clean GaN(000-1) with a 2×2 Ga-adatom reconstruction, neutral Ca atom on Ga's site, slab model with a 1.05 nm² lateral cell / HSE06-D3(BJ)//r²SCAN+rVV10 (remark: r2SCAN+rVV10 missed its lab check; the polar slab has an unscreened field) / segregation energy from the sixth atomic layer to an adatom's place (negative if favourable): -4.83 eV / segregation energy from the sixth atomic layer to the second atomic layer (negative if favourable): -3.26 eV / segregation energy from the sixth atomic layer to the fourth atomic layer (negative if favourable): -0.57 eV
unpassivated Ge(111)-2×2 surface with germanium adatoms, neutral Sb atom on Ge's site, slab model with a 1.66 nm² lateral cell / rev-vdW-DF2//r²SCAN+rVV10 (remark: r2SCAN+rVV10 missed its lab check) / segregation energy from the sixth atomic layer to an adatom's place (negative if favourable): -0.97 eV / segregation energy from the sixth atomic layer to the top atomic layer (a site that bears an adatom) (negative if favourable): -0.82 eV / segregation energy from the sixth atomic layer to the top atomic layer (a threefold site) (negative if favourable): -0.96 eV / segregation energy from the sixth atomic layer to the third atomic layer (negative if favourable): -0.28 eV